crystal & space group & case & functional & result \\
\hline
Ag2Cu2PF & P4mm & at 10 GPa & DFT-LDA & density of states within about 0.2 eV of the Fermi energy 0.244 states/eV per atom \\
LiPb & Fd-3m & with the lattice vectors of LiIn & GGA-PBE & density of states within about 0.2 eV of the Fermi energy 0.347 states/eV per atom; mean Fermi velocity ⟨v$_F$⟩ 7.135 10⁵ m/s \\